Within RPBE + transition-state theory with a kT/h prefactor, an O vacancy near the interface of HfO2 on Ga-terminated GaAs(001) (0.1 Å into the GaAs from interface 1, the upper cation-terminated (001) face of GaAs against HfO2, total charge 0, reaction: the O vacancy + H2 → 2 H on its cations) (remark: one path at one site in one model; the products have a lower arrangement; not checked against measurements) is found to have a log10(k_reverse [s⁻¹]) at 125 °C, incl. ZPE of 1.3 and a log10(k_reverse [s⁻¹]) at 400 °C, incl. ZPE of 6.3.
a near-interface Ge dangling-bond defect backed by one Ge and two Si at SiO₂ on relaxed Si₀.₅Ge₀.₅(001) (0.9 Å into the Si0.5Ge0.5 from interface 1, total charge 0, reaction: Ge-H → bare Ge + H in a nearby bond) was studied in RPBE + transition-state theory with a kT/h prefactor (remark: one path at one site in one model; the products have a lower arrangement; the same calculation in HSE06 missed its lab check), where its log10(k_reverse [s⁻¹]) at 125 °C, incl. ZPE equals 10.3 and its log10(k_reverse [s⁻¹]) at 400 °C, incl. ZPE equals 11.6.
Within r2SCAN + transition-state theory with a kT/h prefactor, a Si dangling bond (backed by three Si, a model of the Pb1 centre) near the interface of Si(001) surface covered with SiO₂ (0.6 Å into the Si from interface 2, total charge 0, reaction: Si-H + H2S → Si-SH + H2) (remark: one path at one site in one model; not checked against measurements) is found to have a log10(k_reverse [s⁻¹]) at 125 °C, incl. ZPE of -10.2 and a log10(k_reverse [s⁻¹]) at 400 °C, incl. ZPE of -0.5.
a Si dangling bond (backed by two N and one O) near the interface of SiO2 on Si3N4 (0.7 Å into the amorphous Si3N4 from interface 2, total charge +1, reaction: Si-H → bare Si + H on a nearby anion) was studied in r2SCAN + transition-state theory with a kT/h prefactor (remark: one path at one site in one model; not checked against measurements), where its log10(k_reverse [s⁻¹]) at 125 °C, incl. ZPE equals -15.3 and its log10(k_reverse [s⁻¹]) at 400 °C, incl. ZPE equals -3.6.
a near-interface Ga dangling bond backed by three N, SiO₂ on the polar faces of Al₀.₂₅Ga₀.₇₅N (0.6 Å into the Al0.25Ga0.75N from interface 1, the metal face, (0001), of Al0.25Ga0.75N against SiO2, total charge 0, reaction: among the atoms of Ga• + HCl, a step that breaks Ga-Cl, Ga-H, Ga-O and Cl-H and forms Al-Cl and O-H) was studied in HSE06 + transition-state theory with a kT/h prefactor (remark: one path at one site in one model; a more direct path may be much lower; not checked against measurements), where its log10(k_reverse [s⁻¹]) at 125 °C, incl. ZPE equals 1.5 and its log10(k_reverse [s⁻¹]) at 400 °C, incl. ZPE equals 6.4.
Within HISS + transition-state theory with a kT/h prefactor, a near-interface Si dangling bond backed by three Si, HfSiO₄ on Si(001) (0.6 Å into the Si from interface 1, the upper (001) face of Si against HfSiO4, total charge +1, reaction: Si-H + H in a bond of the channel → bare Si + H2) (remark: one path at one site in one model; the H2 is bound to the site; the same calculation in HSE06 missed its lab check) is found to have a log10(k_reverse [s⁻¹]) at 125 °C, incl. ZPE of 6.2 and a log10(k_reverse [s⁻¹]) at 400 °C, incl. ZPE of 9.2.
Within HSE06 + transition-state theory with a kT/h prefactor, silicon dangling bond with two Si neighbors and one O neighbor, near the interface between Si(001) and Al₂O₃ (0.6 Å into the Si from interface 1, the upper (001) face of Si against Al2O3, total charge 0, reaction: Si• + H2S → Si-SH + H) (remark: one path at one site in one model; the bonds that change differ from those named; the released atom ends up bonded, not free; only one step of a longer route, starting from an intermediate; not checked against measurements) is found to have a log10(k_reverse [s⁻¹]) at 125 °C, incl. ZPE of 10.8 and a log10(k_reverse [s⁻¹]) at 400 °C, incl. ZPE of 11.9.
Within HISS + transition-state theory with a kT/h prefactor, an O vacancy near the interface of amorphous Al2O3 on monolayer WSe2 (1.7 Å into the amorphous Al2O3 from interface 1, total charge +2, reaction: H in the O vacancy + H on a nearby anion → the vacancy + H2) (remark: one path at one site in one model; the vacancy has moved by the end; may include a change elsewhere in the stack; a higher saddle may be missing; more than one step, with one saddle converged; not checked against measurements) is found to have a log10(k_reverse [s⁻¹]) at 125 °C, incl. ZPE of -16.1 and a log10(k_reverse [s⁻¹]) at 400 °C, incl. ZPE of -4.0.
Within HSE06 + transition-state theory with a kT/h prefactor, a non-defective In-O bond near the Al₂O₃-on-In₀.₅Ga₀.₅As(001) interface (cation-terminated) (0.5 Å into the amorphous Al2O3 from interface 1, the upper cation-terminated (001) face of In0.5Ga0.5As against Al2O3, total charge 0, reaction: In-O + H2O → In-OH + H-O) (remark: one path at one site in one model; the products have a lower arrangement; not checked against measurements) is found to have a log10(k_reverse [s⁻¹]) at 125 °C, incl. ZPE of 3.8 and a log10(k_reverse [s⁻¹]) at 400 °C, incl. ZPE of 7.7.
oxygen vacancy near the a-La₂O₃/a-SiO₂ interface (1.2 Å into the amorphous SiO2 from interface 1, total charge 0, reaction: Si-Si + H2O → Si-OH + H-Si) was studied in r2SCAN+rVV10 + transition-state theory with a kT/h prefactor (remark: one path at one site in one model; a route with other bond changes is lower; not checked against measurements), where its log10(k_reverse [s⁻¹]) at 125 °C, incl. ZPE equals -25.5 and its log10(k_reverse [s⁻¹]) at 400 °C, incl. ZPE equals -9.6.
Within LC-ωPBE + transition-state theory with a kT/h prefactor, a Si dangling bond (backed by three Si) near the interface of HfO2 on Si(001) (0.6 Å into the Si from interface 1, the upper (001) face of Si against HfO2, total charge 0, reaction: Si• + NH3 → Si-NH2 + H) (remark: one path at one site in one model; the bonds that change differ from those named; the released atom ends up bonded, not free; the products have a lower arrangement; not checked against measurements) is found to have a log10(k_reverse [s⁻¹]) at 125 °C, incl. ZPE of 3.9 and a log10(k_reverse [s⁻¹]) at 400 °C, incl. ZPE of 7.8.
Within HSE06 + transition-state theory with a kT/h prefactor, an O vacancy near the interface of Al2O3 on Ga-terminated GaSb(001) (0.2 Å into the amorphous Al2O3 from interface 1, the upper cation-terminated (001) face of GaSb against Al2O3, total charge +1, reaction: H in the O vacancy → the vacancy + H on a nearby anion) (remark: one path at one site in one model; the products have a lower arrangement; not checked against measurements) is found to have a log10(k_reverse [s⁻¹]) at 125 °C, incl. ZPE of 5.8 and a log10(k_reverse [s⁻¹]) at 400 °C, incl. ZPE of 8.9.
Within RPBE + transition-state theory with a kT/h prefactor, a near-interface Ge dangling bond backed by three Ge, HfO₂ on Ge(001) (0.7 Å into the Ge from interface 2, the lower (001) face of Ge against HfO2, total charge 0, reaction: Ge-H + HF → Ge-F + H2) (remark: one path at one site in one model; an end point may not be fully relaxed; more than one step, with one saddle converged; HSE06 and r2SCAN have different tops; not checked against measurements) is found to have a log10(k_reverse [s⁻¹]) at 125 °C, incl. ZPE of -3.2 and a log10(k_reverse [s⁻¹]) at 400 °C, incl. ZPE of 3.6.
the •Si≡O3 defect near the interface of SiO₂ on Si-strained Si₀.₇₅Ge₀.₂₅(110) (4.3 Å into the amorphous SiO2 from interface 2, total charge 0, reaction: Si-H + HCl → Si-Cl + H2) was studied in r2SCAN + transition-state theory with a kT/h prefactor (remark: one path at one site in one model; not checked against measurements), where its log10(k_reverse [s⁻¹]) at 125 °C, incl. ZPE equals -19.1 and its log10(k_reverse [s⁻¹]) at 400 °C, incl. ZPE equals -5.8.
Within r2SCAN + transition-state theory with a kT/h prefactor, a near-interface Si dangling bond with one Ge and two Si back-bonds under HfO₂/SiO₂ on Si-strained Si₀.₅Ge₀.₅(001) (0.5 Å into the Si0.5Ge0.5 from interface 1, the upper (001) face of Si0.5Ge0.5 against SiO2, total charge 0, reaction: Si-H → bare Si + H in a nearby bond) (remark: one path at one site in one model; the products have a lower arrangement; the same calculation in HSE06 missed its lab check) is found to have a log10(k_reverse [s⁻¹]) at 125 °C, incl. ZPE of 5.8 and a log10(k_reverse [s⁻¹]) at 400 °C, incl. ZPE of 9.0.
Within HISS + transition-state theory with a kT/h prefactor, a Ga dangling bond back-bonded to three N atoms near the Al₂O₃/Al₀.₂₅Ga₀.₇₅N(0001) interface (0.9 Å into the Al0.25Ga0.75N from interface 1, the Ga face, (0001), of Al0.25Ga0.75N against Al2O3, total charge 0, reaction: among the atoms of Ga-F + H2O, a step that breaks Ga-F, O-Al, Al-F and O-H and forms O-H, Al-O and Al-F) (remark: one path at one site in one model; a more direct path may be much lower; not checked against measurements) is found to have a log10(k_reverse [s⁻¹]) at 125 °C, incl. ZPE of -0.9 and a log10(k_reverse [s⁻¹]) at 400 °C, incl. ZPE of 5.0.